First-principles data

SnSe2, isolated sheet, biaxially strained in plane by +3% by PBE -> energy relative to the unstrained cell 16.44 meV/atom, mean in-plane stress, positive in tension 1.920 N/m
orthorhombic Ti2CN [Pmmn], ε = +1.6% along [100], all other strain components zero by GFN1-xTB (tight binding) -> energy relative to the unstrained cell 3.260 meV/atom, uniaxial stress, positive in tension 6.346 GPa
GaSb, biaxial ε∥ = +2%, (001) plane by PBEsol -> energy relative to the unstrained cell 5.196 meV/atom, mean in-plane stress, positive in tension 1.526 GPa
trigonal ZnCdTe2 [P3m1], uniaxial strain ε = -1.5% along [11-20] by PBE -> energy relative to the unstrained cell 1.157 meV/atom, uniaxial stress, positive in tension -0.686 GPa
Hf5C4N [R-3m], +3.6% biaxial strain in the (0001) plane by MACE-MPA-0 (machine-learned potential) -> energy relative to the unstrained cell 55.30 meV/atom, mean in-plane stress, positive in tension 18.08 GPa
Zn6S5Se [P3m1], -3% biaxial strain in the (0001) plane, other dimensions held by Stillinger-Weber (force field) -> energy relative to the unstrained cell 25.75 meV/atom, mean in-plane stress, positive in tension -8.206 GPa
monoclinic ZrO2 [P21/c], +2% uniaxial strain along [010], other dimensions held by PBEsol (remark: doubtful) -> energy relative to the unstrained cell 5.192 meV/atom
CuAl3 [C2/m], +2.4% uniaxial strain along [100], other dimensions held by EAM (force field) -> energy relative to the unstrained cell 5.951 meV/atom, uniaxial stress, positive in tension 5.472 GPa
monoclinic NbTa2TiC4 [P2/m], uniaxial strain ε = -0.8% along [010] by MACE-MPA-0 (machine-learned potential) -> energy relative to the unstrained cell 1.096 meV/atom, uniaxial stress, positive in tension -4.008 GPa
rhombohedral Ni2Co2RuSi10 [R3m], uniaxial strain ε = -3% along [1-100] by PET-OMat-S (machine-learned potential) -> energy relative to the unstrained cell 4.186 meV/atom, uniaxial stress, positive in tension -3.445 GPa
rhombohedral GaSc3O6 [R3], biaxial ε∥ = -1.5%, (11-20) plane by PBEsol -> energy relative to the unstrained cell 4.898 meV/atom, mean in-plane stress, positive in tension -4.503 GPa
tetragonal Hf2PbBaO6 [P4/mmm], sheared by +3.6% between the [100] and [001] axes by MACE-MPA-0 (machine-learned potential) -> energy relative to the unstrained cell 4.724 meV/atom, shear stress 2.871 GPa
rhombohedral WTi4C5 [R-3m], ε = +2% along [0001], all other strain components zero by SevenNet-0 (machine-learned potential) -> energy relative to the unstrained cell 4.970 meV/atom, uniaxial stress, positive in tension 7.598 GPa
monoclinic BiSb3Se2Te3S [Cm], sheared by +3.6% between the [010] and [100] axes by revPBE+D3(BJ) -> energy relative to the unstrained cell 4.087 meV/atom, shear stress 1.263 GPa
zinc-blende InP [F-43m], +1.2% shear strain between [110] and [001] by PBEsol -> energy relative to the unstrained cell 0.499 meV/atom, shear stress 0.518 GPa
orthorhombic AlIn2N3 [Cmc21], biaxial ε∥ = +2%, (001) plane by SevenNet-0 (machine-learned potential) -> energy relative to the unstrained cell 9.406 meV/atom, mean in-plane stress, positive in tension 5.190 GPa
Nowotny–Juza MgLiAs, uniaxial strain ε = +1.5% along [001] by SevenNet-l3i5 (machine-learned potential) -> energy relative to the unstrained cell 0.938 meV/atom, uniaxial stress, positive in tension 1.009 GPa
rock-salt SrS, biaxial ε∥ = +3.6%, (110) plane by PBEsol -> energy relative to the unstrained cell 20.40 meV/atom, mean in-plane stress, positive in tension 3.453 GPa
rhombohedral SnInAu2Sb2 [R3m], uniaxial strain ε = +0.75% along [0001] by PET-OMAD-S (machine-learned potential) -> energy relative to the unstrained cell 0.454 meV/atom, uniaxial stress, positive in tension -0.021 GPa
cochromite (Cr2CoO4), biaxial ε∥ = -0.8%, (001) plane by rigid-ion Morse (force field) -> energy relative to the unstrained cell 0.981 meV/atom, mean in-plane stress, positive in tension -1.885 GPa
hexagonal WS2 [P63/mmc], biaxial ε∥ = +2%, (0001) plane by PBE+D3(BJ) -> energy relative to the unstrained cell 12.64 meV/atom, mean in-plane stress, positive in tension 5.617 GPa
In6Ga6TeS2Se9 [P31m], +1.2% biaxial strain in the (0001) plane by PBE+D3(BJ) -> energy relative to the unstrained cell 1.936 meV/atom, mean in-plane stress, positive in tension 1.049 GPa
WSSe, isolated sheet, biaxially strained in plane by +1.5% by MACE-MPA-0 (machine-learned potential) -> energy relative to the unstrained cell 5.829 meV/atom, mean in-plane stress, positive in tension 1.982 N/m
monoclinic MoSnCu6S8 [Pm], biaxial ε∥ = -0.5%, (001) plane by PBEsol -> energy relative to the unstrained cell 0.403 meV/atom, mean in-plane stress, positive in tension -0.607 GPa
hexagonal MoSeTe [P-6m2], sheared by +1.5% between the [11-20] and [0001] axes by rVV10 -> energy relative to the unstrained cell 0.254 meV/atom, shear stress 0.223 GPa
AlSb, biaxial ε∥ = +3%, (001) plane by PBE+D3 -> energy relative to the unstrained cell 13.04 meV/atom, mean in-plane stress, positive in tension 2.273 GPa
Mo3WSeTe7, isolated sheet, biaxially strained in plane by +0.5% by PET-OMat-S (machine-learned potential) -> energy relative to the unstrained cell 0.484 meV/atom, mean in-plane stress, positive in tension 0.820 N/m
Ba2CaWO6 [I4/m], -4.5% biaxial strain in the (110) plane by PET-OMAD-S (machine-learned potential) -> energy relative to the unstrained cell 55.10 meV/atom, mean in-plane stress, positive in tension -14.71 GPa
monoclinic Pt8GeSi7 [Pm], biaxial ε∥ = -1.5%, (100) plane by SevenNet-0 (machine-learned potential) -> energy relative to the unstrained cell 2.577 meV/atom, mean in-plane stress, positive in tension -1.707 GPa
trigonal Al2NP [P3m1], biaxial ε∥ = -2%, (0001) plane by PBEsol+D3(BJ) -> energy relative to the unstrained cell 9.100 meV/atom, mean in-plane stress, positive in tension -5.072 GPa
monoclinic Mo2TaSc [P2/m], biaxial ε∥ = -1%, (001) plane by PET-OMAD-S (machine-learned potential) -> energy relative to the unstrained cell 2.348 meV/atom, mean in-plane stress, positive in tension -2.331 GPa
orthorhombic MgGeSb2 [Pna21], biaxial ε∥ = +0.5%, (001) plane by PET-OMat-S+D3(BJ) (machine-learned potential) -> energy relative to the unstrained cell 0.392 meV/atom, mean in-plane stress, positive in tension 0.401 GPa